First-principles data

reaction RuCp2* → Ru(Cp)* + (Cp)* on Ru(10-15) precovered with 8.9 CO per nm², 1.69 nm² cell by harmonic transition-state theory on RPBE//rev-vdW-DF2 (remark: the saddle has no imaginary mode on a rigid slab; any barrier to entering the layer is left out; may be too fast, as any rise to the separated fragments isn't counted) → log10(reaction probability per collision from the gas) at 300 °C, site blocking by the layer ignored -40.7
MoOCl4* dissociation to MoCl4* + O* on B/Mo(321) with 16.2 B atoms/nm², 1.11 nm² cell by harmonic transition-state theory on rev-vdW-DF2 (remark: this method missed its lab check on clean surfaces' barriers; the search may have missed a lower arrangement of the layer; the barrier may be far too high, as the top wasn't joined to the reactant; no saddle, as the path falls straight to the products; may be too fast, as any rise to the separated fragments isn't counted) → log10 of the reactive uptake coefficient per gas-surface collision at T = 300 °C 0.0